DFT results

Calculations on Pb4SSnTe4 in I4/mmm, No. 139 with r²SCAN yield a formation energy per atom of -0.44 eV/atom.
Calculations on ReS3Ta2Te3 in Cm, No. 8 with rev-vdW-DF2 yield a formation energy per atom of -0.59 eV/atom.
With OFR2, we obtain for Fe5GaSn2 in P4/mmm, No. 123 (remark: doubtful: it includes the strain energy of another functional's geometry) a formation energy per atom of 0.17 eV/atom.
With r²SCAN, we obtain for CaFeO6Sc2 in R-3, No. 148 a formation energy per atom of -2.89 eV/atom.
With MACE-MPA-0 (machine-learned potential), we obtain for BiScZr in I4/mmm, No. 139 a formation energy per atom of -0.50 eV/atom.
Calculations on Pd6ScTe in P4/mmm, No. 123 with DFT-LDA yield a formation energy per atom of -0.55 eV/atom.
Calculations on Ba2ZrSnO6 in P4/mmm with SevenNet-l3i5 (machine-learned potential) yield a formation energy per atom of -2.73 eV/atom.
With GGA-PBEsol, we obtain for InPb2Pd9 in P-3m1, No. 164 a formation energy per atom of -0.34 eV/atom.
Calculations on AlBiSe in Cmc2_1, No. 36 with OFR2 (remark: doubtful: it includes the strain energy of another functional's geometry) yield a formation energy per atom of -0.42 eV/atom.
With HSE, we obtain for CdSn4Te5 in P-6m2, No. 187 (remark: doubtful: it includes the strain energy of another functional's geometry) a formation energy per atom of -0.18 eV/atom.
With SevenNet-l3i5 (machine-learned potential), we obtain for EuPd6Bi in Cmmm a formation energy per atom of -0.39 eV/atom.
With r2SCAN+D3(BJ), we obtain for PdS6Ti2 in P-1, No. 2 a formation energy per atom of -1.07 eV/atom.
With r²SCAN, we obtain for FePt9Cu2 in P4/mmm (remark: doubtful: it includes the strain energy of another functional's geometry) a formation energy per atom of -0.18 eV/atom.
Calculations on GeS2Sr in P4/mmm, No. 123 with RPA@r2SCAN yield a formation energy per atom of -1.26 eV/atom.
With PET-MAD-S 1.6 (machine-learned potential), we obtain for AsPRb2Zn2 in P3m1, No. 156 a formation energy per atom of -0.46 eV/atom.
Calculations on AlBaBiS4 in C2/m, No. 12 with TM (remark: doubtful: it includes the strain energy of another functional's geometry) yield a formation energy per atom of -1.16 eV/atom.